Compound	Symmetry	System	Theory	Remark	Highest Γ-point phonon frequency [cm⁻¹]
CrNb5	Cmmm, No. 65	-	r2SCAN meta-GGA	without LO-TO splitting	245
Zn2HgBeTe4	I-4, No. 82	-	r2SCAN meta-GGA	without LO-TO splitting	408
H2SeCl	P1, No. 1	2 GPa	r2SCAN+D3(BJ)	without LO-TO splitting	2358
CuSrBaAs2	Cmc2_1, No. 36	-	r2SCAN meta-GGA	doubtful: it relaxed to a cell whose proportions differ from the given one's by over 8%; without LO-TO splitting	218
Hg4Zn2S3Se3	P3m1	-	Stillinger-Weber (force field)	without LO-TO splitting	415
RuFeCaGe2	I-4m2, No. 119	-	DFT (PBEsol)	without LO-TO splitting	288
Ni3MgS4	P-43m, No. 215	applied [001]–[110] shear of +3%	r2SCAN meta-GGA	without LO-TO splitting	467
InPSnS	R3m, No. 160	-	PET-OMat-S (machine-learned potential)	without LO-TO splitting	266